Calculated properties

Formula & System & Functional & Remark & Result \\
\hline
amorphous hydrogenated silicon carbonitride (a-SiCN:H) containing 39 at.% hydrogen (Si36N22C28H54 model) & one CO molecule, TS at the diffusion bottleneck of one supercell, ring containing 13 Si, 10 C and 3 N, centred 1.81 Å from the nearest atom of the undistorted network, closest approach O···H 2.27 Å & r²SCAN+rVV10 & the glass is a bond-switching model; for the intact gas, which may also react with the glass & highest harmonic vibrational wavenumber of the guest in the rigid glass 2160 1/cm; 2nd highest harmonic frequency of the guest (host atoms fixed) 210 1/cm; 3rd highest guest harmonic frequency in the frozen-host approximation 210 1/cm; 4th highest harmonic eigenfrequency of the guest with the glass immobilised 160 1/cm; 5th highest harmonic eigenfrequency of the guest with the glass immobilised 140 1/cm \\
PSG with a 1:8 P:Si atomic ratio (modeled as Si32P4O74) & one NH3 molecule, at rest in the lowest-energy site of one cell, centered 2.05 Å from the nearest atom of the pristine glass, shortest contact N–Si 1.99 Å & r²SCAN+rVV10 & the glass is a bond-switching model & 7th highest harmonic eigenfrequency of the guest with the glass immobilised 890 1/cm; 8th highest harmonic eigenfrequency of the guest with the glass immobilised 780 1/cm; 9th highest harmonic eigenfrequency of the guest with the glass immobilised 420 1/cm; 10th highest harmonic eigenfrequency of the guest with the glass immobilised 330 1/cm; 11th highest harmonic eigenfrequency of the guest with the glass immobilised 220 1/cm; 12th highest harmonic eigenfrequency of the guest with the glass immobilised 190 1/cm \\
organosilicate glass (SiCOH) with 25% of its bridges as Si-CH2-Si (Si32C16O48H32 model) & one HF molecule, at rest in the lowest-energy site of one cell, centered 2.03 Å from the nearest atom of the pristine glass, shortest contact H–O 1.55 Å & r²SCAN+rVV10 & the glass is a bond-switching model & highest harmonic vibrational wavenumber of the guest in the rigid glass 3260 1/cm; 2nd highest harmonic frequency of the guest (host atoms fixed) 890 1/cm; 3rd highest guest harmonic frequency in the frozen-host approximation 760 1/cm; 4th highest harmonic eigenfrequency of the guest with the glass immobilised 250 1/cm; 5th highest harmonic eigenfrequency of the guest with the glass immobilised 60 1/cm; 6th highest harmonic eigenfrequency of the guest with the glass immobilised 50 1/cm \\
Si40C44H60 model of a-SiC:H at 42 at% H & one NH3 molecule, at rest in the deepest energy well of a single cell, centered 1.76 Å from the closest atom of the undisturbed matrix, with a closest H–H contact of 1.82 Å & r²SCAN+rVV10 & the glass is a bond-switching model & 7th highest harmonic eigenfrequency of the guest with the glass immobilised 840 1/cm; 8th highest harmonic eigenfrequency of the guest with the glass immobilised 760 1/cm; 9th highest harmonic eigenfrequency of the guest with the glass immobilised 430 1/cm; 10th highest harmonic eigenfrequency of the guest with the glass immobilised 340 1/cm; 11th highest harmonic eigenfrequency of the guest with the glass immobilised 310 1/cm; 12th highest harmonic eigenfrequency of the guest with the glass immobilised 230 1/cm \\
amorphous hydrogenated silicon carbonitride (a-SiCN:H) containing 21 at.% hydrogen (Si46N32C26H28 model) & one CH4 molecule, one cell's permeation bottleneck, transition state, inside a 11 Si/5 C/6 N ring, center 1.82 Å from the nearest original glass atom position, tightest contact 1.73 Å from H to H & r²SCAN+rVV10 & the glass is a bond-switching model; for the intact gas, which may also react with the glass & 13th highest harmonic eigenfrequency of the guest with the glass immobilised 240 1/cm; 14th highest harmonic eigenfrequency of the guest with the glass immobilised 210 1/cm \\
a-C:H with 36 at.% H (modeled as C96H54) & one CO2 molecule, at rest in the lowest-energy site of one cell, centered 2.25 Å from the nearest atom of the pristine glass, shortest contact O–H 2.31 Å & r²SCAN+rVV10 & the glass is a bond-switching model; for the intact gas, which may also react with the glass & 7th highest harmonic eigenfrequency of the guest with the glass immobilised 120 1/cm; 8th highest harmonic eigenfrequency of the guest with the glass immobilised 100 1/cm; 9th highest harmonic eigenfrequency of the guest with the glass immobilised 80 1/cm \\
amorphous SiOₓ with x = 1.5 (modelled as Si44O66) & one H2O molecule, at one cell's bottleneck, in a ring of 7 Si and 6 O atoms, centred 1.92 Å from the nearest atom of the undisturbed glass, closest contact H to O 1.60 Å, at the transition state & r²SCAN+rVV10 & the glass is a bond-switching model & 7th highest harmonic eigenfrequency of the guest with the glass immobilised 370 1/cm; 8th highest harmonic eigenfrequency of the guest with the glass immobilised 260 1/cm \\
amorphous SiO2 containing one OH for every six silicon atoms (simulated as Si36O75H6) & one H2O molecule, at rest in the lowest-energy site of one cell, centered 2.45 Å from the nearest atom of the pristine glass, shortest contact O–H 1.73 Å & r²SCAN+rVV10 & the glass is a bond-switching model & highest harmonic vibrational wavenumber of the guest in the rigid glass 3770 1/cm; 2nd highest harmonic frequency of the guest (host atoms fixed) 3690 1/cm; 3rd highest guest harmonic frequency in the frozen-host approximation 1620 1/cm; 4th highest harmonic eigenfrequency of the guest with the glass immobilised 530 1/cm; 5th highest harmonic eigenfrequency of the guest with the glass immobilised 460 1/cm; 6th highest harmonic eigenfrequency of the guest with the glass immobilised 290 1/cm \\
amorphous SiOCN with 11% H (modelled as Si40O40N18C10H14) & one CO molecule, at one cell's bottleneck, in a ring of 8 Si, 1 C, 2 N and 5 O atoms, centred 2.18 Å from the nearest atom of the undisturbed glass, closest contact C to H 2.36 Å, at the transition state & r²SCAN+rVV10 & the glass is a bond-switching model; for the intact gas, which may also react with the glass & highest harmonic vibrational wavenumber of the guest in the rigid glass 2160 1/cm; 2nd highest harmonic frequency of the guest (host atoms fixed) 250 1/cm; 3rd highest guest harmonic frequency in the frozen-host approximation 200 1/cm; 4th highest harmonic eigenfrequency of the guest with the glass immobilised 190 1/cm; 5th highest harmonic eigenfrequency of the guest with the glass immobilised 170 1/cm \\
Sc2O3 (amorphous) & one H2O molecule, at rest in the lowest-energy site of one cell, centered 2.03 Å from the nearest atom of the pristine glass, shortest contact H–O 1.34 Å & r²SCAN+rVV10 & a learned potential made the glass; bonds of the glass change; for the intact gas, which may also react with the glass & highest harmonic vibrational wavenumber of the guest in the rigid glass 2460 1/cm; 2nd highest harmonic frequency of the guest (host atoms fixed) 1750 1/cm; 3rd highest guest harmonic frequency in the frozen-host approximation 1590 1/cm; 4th highest harmonic eigenfrequency of the guest with the glass immobilised 1200 1/cm; 5th highest harmonic eigenfrequency of the guest with the glass immobilised 1060 1/cm; 6th highest harmonic eigenfrequency of the guest with the glass immobilised 970 1/cm \\
amorphous HfO2 & one H2O molecule, at one cell's lowest site, centred 2.21 Å from the nearest atom of the undisturbed glass, closest contact H to O 1.47 Å, at rest & r²SCAN+rVV10 & a learned potential made the glass; bonds of the glass change; for the intact gas, which may also react with the glass & 7th highest harmonic eigenfrequency of the guest with the glass immobilised 410 1/cm; 8th highest harmonic eigenfrequency of the guest with the glass immobilised 340 1/cm; 9th highest harmonic eigenfrequency of the guest with the glass immobilised 280 1/cm \\
hydrogenated amorphous silicon, with 10% H (modelled as H12Si108) & one H2 molecule, at one cell's lowest site, centred 2.51 Å from the nearest atom of the undisturbed glass, closest contact H to H 2.24 Å, at rest & r²SCAN+rVV10 & a learned potential made the glass; bonds of the glass change & highest harmonic vibrational wavenumber of the guest in the rigid glass 4270 1/cm; 2nd highest harmonic frequency of the guest (host atoms fixed) 290 1/cm; 3rd highest guest harmonic frequency in the frozen-host approximation 250 1/cm; 4th highest harmonic eigenfrequency of the guest with the glass immobilised 220 1/cm; 5th highest harmonic eigenfrequency of the guest with the glass immobilised 210 1/cm; 6th highest harmonic eigenfrequency of the guest with the glass immobilised 140 1/cm \\
SiO2 (amorphous) & one CH4 molecule, at rest in the lowest-energy site of one cell, centered 3.01 Å from the nearest atom of the pristine glass, shortest contact H–O 2.68 Å & r²SCAN+rVV10 & a learned potential made the glass & 13th highest harmonic eigenfrequency of the guest with the glass immobilised 130 1/cm; 14th highest harmonic eigenfrequency of the guest with the glass immobilised 70 1/cm \\
amorphous Si42C10O64 cell representing H-free SiOC with 9 at.% C & one NO molecule, at rest in the lowest-energy site of one cell, centered 2.91 Å from the nearest atom of the pristine glass, shortest contact N–O 2.97 Å & r²SCAN+rVV10 & the glass is a bond-switching model; the search can miss sites where the gas takes an electron or reacts & highest harmonic vibrational wavenumber of the guest in the rigid glass 1990 1/cm; 2nd highest harmonic frequency of the guest (host atoms fixed) 150 1/cm; 3rd highest guest harmonic frequency in the frozen-host approximation 90 1/cm; 4th highest harmonic eigenfrequency of the guest with the glass immobilised 80 1/cm; 5th highest harmonic eigenfrequency of the guest with the glass immobilised 50 1/cm; 6th highest harmonic eigenfrequency of the guest with the glass immobilised 40 1/cm \\
organosilicate glass (SiCOH) with CH3/Si = 1/3 (Si30C10O55H30 model) & one Cl2 molecule, transition state with closest guest–host pair Cl···H at 2.58 Å, in one cell's bottleneck centred 0.96 Å from the nearest atom of the glass without the guest & r²SCAN+rVV10 & the glass is a bond-switching model; a lower path may be missing & highest harmonic vibrational wavenumber of the guest in the rigid glass 550 1/cm; 2nd highest harmonic frequency of the guest (host atoms fixed) 160 1/cm; 3rd highest guest harmonic frequency in the frozen-host approximation 120 1/cm; 4th highest harmonic eigenfrequency of the guest with the glass immobilised 100 1/cm; 5th highest harmonic eigenfrequency of the guest with the glass immobilised 70 1/cm \\
amorphous organosilicate dielectric (SiCOH) averaging 0.67 methyl groups per silicon atom (simulated as Si27C18O45H54) & one HCl molecule, at the transition state in the bottleneck of one cell, centered 2.34 Å from the nearest atom of the unperturbed glass, shortest contact H···H 1.97 Å & r²SCAN+rVV10 & the glass is a bond-switching model; one of the path's saddles is unconfirmed, so the barrier may be too low; a lower path may be missing; the top is approximate, as no saddle converged & highest harmonic vibrational wavenumber of the guest in the rigid glass 2910 1/cm; 2nd highest harmonic frequency of the guest (host atoms fixed) 230 1/cm; 3rd highest guest harmonic frequency in the frozen-host approximation 180 1/cm; 4th highest harmonic eigenfrequency of the guest with the glass immobilised 100 1/cm; 5th highest harmonic eigenfrequency of the guest with the glass immobilised 70 1/cm \\
hydrogenated amorphous silicon nitride (SiN:H) with 20% H (modelled as Si44N62H26) & one CH4 molecule, at one cell's bottleneck, in a ring of 9 Si and 9 N atoms, centred 1.23 Å from the nearest atom of the undisturbed glass, closest contact H to H 1.59 Å, at the transition state & r²SCAN+rVV10 & the glass is a bond-switching model & 13th highest harmonic eigenfrequency of the guest with the glass immobilised 360 1/cm; 14th highest harmonic eigenfrequency of the guest with the glass immobilised 280 1/cm \\
organosilicate glass (SiCOH) with one methyl group to each Si (modelled as Si22C22O33H66) & one NH3 molecule, at one cell's lowest site, centred 2.51 Å from the nearest atom of the undisturbed glass, closest contact H to O 2.35 Å, at rest & r²SCAN+rVV10 & the glass is a bond-switching model & highest harmonic vibrational wavenumber of the guest in the rigid glass 3560 1/cm; 2nd highest harmonic frequency of the guest (host atoms fixed) 3550 1/cm; 3rd highest guest harmonic frequency in the frozen-host approximation 3430 1/cm; 4th highest harmonic eigenfrequency of the guest with the glass immobilised 1650 1/cm; 5th highest harmonic eigenfrequency of the guest with the glass immobilised 1630 1/cm; 6th highest harmonic eigenfrequency of the guest with the glass immobilised 1040 1/cm \\
fluorine-doped silicate glass (SiOF) with 7 at% F (Si36F8O68 supercell) & one NO molecule, at rest in the lowest-energy site of one cell, centered 2.95 Å from the nearest atom of the pristine glass, shortest contact N–O 2.88 Å & r²SCAN+rVV10 & the glass is a bond-switching model; the search can miss sites where the gas takes an electron or reacts & highest harmonic vibrational wavenumber of the guest in the rigid glass 1980 1/cm; 2nd highest harmonic frequency of the guest (host atoms fixed) 140 1/cm; 3rd highest guest harmonic frequency in the frozen-host approximation 110 1/cm; 4th highest harmonic eigenfrequency of the guest with the glass immobilised 90 1/cm; 5th highest harmonic eigenfrequency of the guest with the glass immobilised 70 1/cm; 6th highest harmonic eigenfrequency of the guest with the glass immobilised 30 1/cm \\
ZrO2 (amorphous) & one Ne atom, at rest in the lowest-energy site of one cell, centered 2.38 Å from the nearest atom of the pristine glass, shortest contact Ne–Zr 2.52 Å & r²SCAN+rVV10 & a learned potential made the glass & highest harmonic vibrational wavenumber of the guest in the rigid glass 250 1/cm; 2nd highest harmonic frequency of the guest (host atoms fixed) 200 1/cm; 3rd highest guest harmonic frequency in the frozen-host approximation 160 1/cm \\
borosilicate glass (Si30B8O72 model, Si:B = 15:4) & one H2 molecule, TS geometry at one supercell's bottleneck, ringed by 7 Si and 7 O atoms and centred 2.06 Å from the nearest atom of the empty host, with a closest H–O contact of 2.16 Å & r²SCAN+rVV10 & the glass is a bond-switching model & highest harmonic vibrational wavenumber of the guest in the rigid glass 4430 1/cm; 2nd highest harmonic frequency of the guest (host atoms fixed) 610 1/cm; 3rd highest guest harmonic frequency in the frozen-host approximation 450 1/cm; 4th highest harmonic eigenfrequency of the guest with the glass immobilised 380 1/cm; 5th highest harmonic eigenfrequency of the guest with the glass immobilised 280 1/cm \\
Si4O5N2 (amorphous) & one Ne atom, bottleneck in one glass cell, saddle-point geometry, ring composition 6 Si + 3 N + 3 O, center-to-nearest-atom distance 2.05 Å in the unperturbed host, shortest contact r(Ne···O) = 2.38 Å & r²SCAN+rVV10 & a learned potential made the glass; the top is approximate, as no saddle converged & highest harmonic vibrational wavenumber of the guest in the rigid glass 290 1/cm; 2nd highest harmonic frequency of the guest (host atoms fixed) 180 1/cm \\
amorphous Al2SiO5 & one H2O molecule, at one cell's lowest site, centred 2.22 Å from the nearest atom of the undisturbed glass, closest contact H to O 1.71 Å, at rest & r²SCAN+rVV10 & a learned potential made the glass; for the intact gas, which may also react with the glass & highest harmonic vibrational wavenumber of the guest in the rigid glass 3190 1/cm; 2nd highest harmonic frequency of the guest (host atoms fixed) 3080 1/cm; 3rd highest guest harmonic frequency in the frozen-host approximation 1650 1/cm; 4th highest harmonic eigenfrequency of the guest with the glass immobilised 1020 1/cm; 5th highest harmonic eigenfrequency of the guest with the glass immobilised 940 1/cm; 6th highest harmonic eigenfrequency of the guest with the glass immobilised 600 1/cm \\
BPSG with an atomic ratio B:P:Si = 3:2:14 (modeled as Si28B6P4O75) & one H2O molecule, at rest in the lowest-energy site of one cell, centered 2.32 Å from the nearest atom of the pristine glass, shortest contact H–O 1.54 Å & r²SCAN+rVV10 & the glass is a bond-switching model & 7th highest harmonic eigenfrequency of the guest with the glass immobilised 470 1/cm; 8th highest harmonic eigenfrequency of the guest with the glass immobilised 370 1/cm; 9th highest harmonic eigenfrequency of the guest with the glass immobilised 210 1/cm \\